First-principles data

Calculations on N_i in In4AsP3 [P-43m, #215] (atomically ordered alloy) with DD-RSH-CAM (remark: a lower state may be missing; this method missed its lab check on levels) yield an emission FWHM at 300 K for electron capture in charge state +1 of 0.30 eV. Calculations on W_i in B4C [Cm, #8] with HSE06 (remark: a lower state may be missing; a charge may not be stable; this method missed its lab check on levels) yield an emission FWHM at 300 K for electron capture in charge state +1 of 0.28 eV. With DD-RSH-CAM, we obtain for Ti_Zr in HfZrO4 [P21, #4] (atomically ordered alloy) (remark: this method missed its lab check on levels) an emission FWHM at 300 K for hole capture in charge state -1 of 0.74 eV. Calculations on Ca_Si in 3C-SiC with HSE06 yield an emission FWHM at 300 K for hole capture in charge state -1 of 0.41 eV.